{"compound": "the reaction BN* → B* + N* on Si-terminated NbSi2(10-12)", "method": "RPBE//rev-vdW-DF2", "remark": "the surface itself rearranges", "forward barrier Ea,fwd, referenced to the adsorbed reactant [eV]": 0.95}
{"compound": "elementary step CCHCHCHC* + O* → CCHCHCC* + OH* on Ir(211)", "method": "RPBE//rev-vdW-DF2", "remark": "not checked against measurements", "reaction energy relative to isolated adsorbed species, without coadsorbate interactions [eV]": 0.16}
{"compound": "third transition state in the aqueous cleavage of the Si-Si bond of SiH2(OH)-SiH3 (a cluster model of silicon) by HF2⁻", "system": "3 further explicit waters, etchant at 1 mol/L, associative path; at this point: H transfer", "method": "B3LYP-D4/C-PCM", "internuclear distance of the scissile Si–Si bond to the leaving group [Å]": 4.050, "imag. freq. (abs. value) [cm-1]": 202}
{"compound": "fluorine substituting for oxygen in amorphous indium gallium oxide with In:Ga = 1:1", "system": "oxygen position formerly bound to gallium (1.83 Å) and indium (2.11, 2.16 Å), electron chemical potential at the CBM, atomic references ½F2 and ½O2", "method": "DD-PBE0", "remark": "a learned potential made the glass; not checked against measurements; one site in one model; includes a lasting rearrangement of the glass", "E_f (q = -1) [eV]": 0.12}